Calculated properties

1. YNiBC (P4/nmm), holes: r2SCAN with spin–orbit coupling (remark: The undoped crystal's own electrons and holes change the coefficient by 10 μV/K or more up to 10²¹ per cm³ at 300 K, up to 10²¹ at 600 K and up to 10²¹ at 900 K, and the second set's often at heavier doping and lower temperature too. Those values, of which some even have their sign reversed, hang on the overlap, and on giving electrons and holes the same relaxation time. r2SCAN can close a real gap. HSE06 gives these bands no gap) 300 K Seebeck coefficient when doped to 1e+18 carriers per cubic centimeter -5 uV/K, 300 K Seebeck coefficient when doped to 1e+19 carriers per cubic centimeter -5 uV/K, 300 K Seebeck coefficient when doped to 1e+20 carriers per cubic centimeter -5 uV/K, 300 K Seebeck coefficient when doped to 1e+21 carriers per cubic centimeter -5 uV/K
2. alpha-NaFeO2-type SrHfN2 (R-3m), holes: r2SCAN with spin–orbit coupling (remark: The undoped crystal's own electrons and holes change the coefficient by 10 μV/K or more up to 10¹⁸ per cm³ at 600 K and up to 10¹⁹ at 900 K, and the second set's often at heavier doping and lower temperature too. Those values, of which some even have their sign reversed, hang on the gap, and on giving electrons and holes the same relaxation time. r2SCAN usually makes a gap too narrow. HSE06 gives these bands a gap of 1.13 eV) 300 K Seebeck coefficient when doped to 1e+18 carriers per cubic centimeter 426 uV/K, 300 K Seebeck coefficient when doped to 1e+19 carriers per cubic centimeter 240 uV/K, 300 K Seebeck coefficient when doped to 1e+20 carriers per cubic centimeter 111 uV/K, 300 K Seebeck coefficient when doped to 1e+21 carriers per cubic centimeter 45 uV/K
3. GeO2 (germanium dioxide) (C2), holes: r2SCAN with spin–orbit coupling (remark: The holes are so heavy that they may hop rather than move in bands, which the calculation assumes) 300 K Seebeck coefficient when doped to 1e+18 carriers per cubic centimeter 730 uV/K, 300 K Seebeck coefficient when doped to 1e+19 carriers per cubic centimeter 532 uV/K, 300 K Seebeck coefficient when doped to 1e+20 carriers per cubic centimeter 336 uV/K, 300 K Seebeck coefficient when doped to 1e+21 carriers per cubic centimeter 160 uV/K
4. Ir1 Sb1 Se4 (C2/m), electrons: HSE06 with spin–orbit coupling 300 K Seebeck coefficient when doped to 1e+18 carriers per cubic centimeter -610 uV/K, 300 K Seebeck coefficient when doped to 1e+19 carriers per cubic centimeter -416 uV/K, 300 K Seebeck coefficient when doped to 1e+20 carriers per cubic centimeter -243 uV/K, 300 K Seebeck coefficient when doped to 1e+21 carriers per cubic centimeter -93 uV/K
5. Al2 Mg2 S5 (P-3m1), holes: HSE06 with spin–orbit coupling 300 K Seebeck coefficient when doped to 1e+18 carriers per cubic centimeter 605 uV/K, 300 K Seebeck coefficient when doped to 1e+19 carriers per cubic centimeter 409 uV/K, 300 K Seebeck coefficient when doped to 1e+20 carriers per cubic centimeter 231 uV/K, 300 K Seebeck coefficient when doped to 1e+21 carriers per cubic centimeter 57 uV/K
6. Cu1 P1 Se4 (C2/c), electrons: r2SCAN with spin–orbit coupling (remark: The undoped crystal's own electrons and holes change the coefficient by 10 μV/K or more up to 10¹⁸ per cm³ at 600 K and up to 10¹⁹ at 900 K, and the second set's often at heavier doping and lower temperature too. Those values hang on the gap, and on giving electrons and holes the same relaxation time. r2SCAN usually makes a gap too narrow. HSE06 gives these bands a gap of 1.24 eV) 300 K Seebeck coefficient when doped to 1e+18 carriers per cubic centimeter -623 uV/K, 300 K Seebeck coefficient when doped to 1e+19 carriers per cubic centimeter -425 uV/K, 300 K Seebeck coefficient when doped to 1e+20 carriers per cubic centimeter -232 uV/K, 300 K Seebeck coefficient when doped to 1e+21 carriers per cubic centimeter -66 uV/K
7. LaCuW2O8 (P-1), electrons: HSE06 with spin–orbit coupling 300 K Seebeck coefficient when doped to 1e+18 carriers per cubic centimeter -701 uV/K, 300 K Seebeck coefficient when doped to 1e+19 carriers per cubic centimeter -503 uV/K, 300 K Seebeck coefficient when doped to 1e+20 carriers per cubic centimeter -305 uV/K, 300 K Seebeck coefficient when doped to 1e+21 carriers per cubic centimeter -110 uV/K
8. Ba4 F14 Zn3 (P-62m), electrons: HSE06 with spin–orbit coupling 300 K Seebeck coefficient when doped to 1e+18 carriers per cubic centimeter -419 uV/K, 300 K Seebeck coefficient when doped to 1e+19 carriers per cubic centimeter -227 uV/K, 300 K Seebeck coefficient when doped to 1e+20 carriers per cubic centimeter -77 uV/K
9. CuC2N3 (copper(I) dicyanamide) (Cmcm), electrons: HSE06 with spin–orbit coupling 300 K Seebeck coefficient when doped to 1e+18 carriers per cubic centimeter -455 uV/K, 300 K Seebeck coefficient when doped to 1e+19 carriers per cubic centimeter -262 uV/K, 300 K Seebeck coefficient when doped to 1e+20 carriers per cubic centimeter -100 uV/K, 300 K Seebeck coefficient when doped to 1e+21 carriers per cubic centimeter -29 uV/K
10. half-Heusler LiAlSi, holes: HSE06 with spin–orbit coupling 300 K Seebeck coefficient when doped to 1e+18 carriers per cubic centimeter 497 uV/K, 300 K Seebeck coefficient when doped to 1e+19 carriers per cubic centimeter 302 uV/K, 300 K Seebeck coefficient when doped to 1e+20 carriers per cubic centimeter 127 uV/K, 300 K Seebeck coefficient when doped to 1e+21 carriers per cubic centimeter 30 uV/K
11. BaLaAuS3 (Cmcm), holes: r2SCAN with spin–orbit coupling 300 K Seebeck coefficient when doped to 1e+18 carriers per cubic centimeter 504 uV/K, 300 K Seebeck coefficient when doped to 1e+19 carriers per cubic centimeter 310 uV/K, 300 K Seebeck coefficient when doped to 1e+20 carriers per cubic centimeter 145 uV/K, 300 K Seebeck coefficient when doped to 1e+21 carriers per cubic centimeter 70 uV/K
12. AuInSnSe3 (Cmcm), holes: r2SCAN with spin–orbit coupling (remark: The undoped crystal's own electrons and holes change the coefficient by 10 μV/K or more up to 10¹⁹ per cm³ at 600 K and up to 10¹⁹ at 900 K, and the second set's often at heavier doping and lower temperature too. Those values hang on the gap, and on giving electrons and holes the same relaxation time. r2SCAN usually makes a gap too narrow. HSE06 gives these bands a gap of 0.63 eV) 300 K Seebeck coefficient when doped to 1e+18 carriers per cubic centimeter 435 uV/K, 300 K Seebeck coefficient when doped to 1e+19 carriers per cubic centimeter 243 uV/K, 300 K Seebeck coefficient when doped to 1e+20 carriers per cubic centimeter 89 uV/K, 300 K Seebeck coefficient when doped to 1e+21 carriers per cubic centimeter 17 uV/K